Calculated properties

1. TaNb₂Ni₂Al₇ in Cm: PET-OMat-S (machine-learned potential) B_0 134 GPa
2. MgTiIrAl in F-43m: N12 B_0 151 GPa
3. TaPt₂Al₅ in I4/mmm, constrained to the TaNi₂Al₅ lattice: MACE-MPA-0 (machine-learned potential) B_0 267 GPa
4. Pd₂CuGa in P4/mmm: PET-OMat-S (machine-learned potential) B_0 148 GPa
5. FrLiHgS₂ in I4̄m2: PET-MAD-S 1.6 (machine-learned potential) B_0 27 GPa
6. K₃SeF in Pm3̄m: PET-OMat-S (machine-learned potential) B_0 22 GPa
7. HgCd₂S₂Se in R3m: PET-OMAD-S+D3(BJ) (machine-learned potential) B_0 62 GPa
8. CeLi₂In in P4/mmm: GGA-PBEsol B_0 33 GPa
9. ZrNbMnFe in F4̄3m: SG4 B_0 202 GPa
10. Rb2Sc2P2S in I4/mmm: PET-MAD-S 1.6 (machine-learned potential) B_0 32 GPa
11. NbIrCo in P6₃/mmc: BEEF-vdW B_0 254 GPa
12. Co₄Ag₃Al in Cm: EAM (force field) B_0 129 GPa
13. LuCuSn2 in P4/nmm: GGA-PBEsol B_0 79 GPa
14. MnPtNi₄ in C2/m: MACE-MPA-0 (machine-learned potential) B_0 191 GPa
15. GdTlSe₂ in R3̄m: MACE-MPA-0 (machine-learned potential) B_0 35 GPa
16. Mg2SrUO6 in R-3: PBEsol+U+D4 B_0 126 GPa